Calculated properties

Q: What does DFT-r2SCAN give for Ir4ZnAl3 (No. 47)?
A: The DOS at the Fermi level is 0.14 per eV per atom.

Task: estimate the DFT-r2SCAN result for Ni5Ga3Ge2 (No. 63).
Answer: C11 290 GPa, C12 119 GPa, C13 105 GPa, C22 271 GPa, C23 104 GPa and C33 250 GPa